Computed values

## beryllium sulphide (BeS) [#186]
r2SCAN results
refractive index for light polarized perpendicular to the c axis: 2.223
refractive index for light polarized along the c axis: 2.227

## Y2SiO5 [Pnma], holes
HSE06 with spin–orbit coupling results
thermoelectric power at 600 K and a carrier density of 1e+18 cm⁻³: 801 uV/K
thermoelectric power at 600 K and a carrier density of 1e+19 cm⁻³: 603 uV/K
thermoelectric power at 600 K and a carrier density of 1e+20 cm⁻³: 404 uV/K
thermoelectric power at 600 K and a carrier density of 1e+21 cm⁻³: 203 uV/K

## barium gold tin sulfide (BaAu₂SnS₄) [#20]
r2SCAN+rVV10 and r2SCAN results
wavenumber ν̃ of the most intense IR line: 321 cm-1
intensity of the strongest IR band: 250 km/mol
total IR intensity: 1525 km/mol
frequency of the highest polar LO mode: 353 cm-1

## potassium metathiosilicate (K₂SiS₃) [#12]
r2SCAN+rVV10 results
remark: without LO-TO splitting
highest-frequency Γ mode without LO–TO splitting: 593 cm-1

## lanthanum yttrium oxide (LaYO₃) [#74], holes
HSE06 with spin–orbit coupling results
(PF/τ)_max (300 K): 8.2 ×10¹⁰ W/(m K² s)
(PF/τ)_max (600 K): 23 ×10¹⁰ W/(m K² s)
(PF/τ)_max (900 K): 32 ×10¹⁰ W/(m K² s)

## BiVO4 [C2]
r2SCAN results
highest longitudinal piezoelectric constant e: 1.41 C/m2
longitudinal d_max: 38.2 pC/N
largest shear piezoelectric strain coefficient: 63.4 pC/N
hydrostatic charge coefficient dh (absolute value): 48.3 pC/N
piezoelectric voltage constant g33 maximized over crystal orientation: 254 mV m/N
largest electromechanical coupling k_t²: 32.8 %

## tantalum iron silicide (Ta₄Fe₄Si₇) [#139]
r2SCAN results
√⟨u²⟩ per Cartesian component for Ta at 298 K: 0.055 Å
√⟨u²⟩ per Cartesian component for Fe at 298 K: 0.055 Å
√⟨u²⟩ per Cartesian component for Si at 298 K: 0.064 Å

## CuAu-ordered InGaP2 [P-4m2]
r2SCAN results
orientation-averaged linear CTE (1000 K): 6.3 ppm/K
orientation-averaged linear CTE (1300 K): 6.3 ppm/K